Q: What does optB88-vdW//rev-vdW-DF2 give for the elementary step NH2* → NH* + H* on NH-precovered Mo(110) (12.5 NH/nm²) (1.12 nm² surface supercell) (remark: the same calculation in rev-vdW-DF2 missed its lab check on clean surfaces' barriers; the layer rearranges into a higher form than its reference, and a lower one may exist; the barrier may be too high, as the path starts above the reactants' lowest state)?
A: The transition-state energy relative to the separately adsorbed products is 1.43 eV.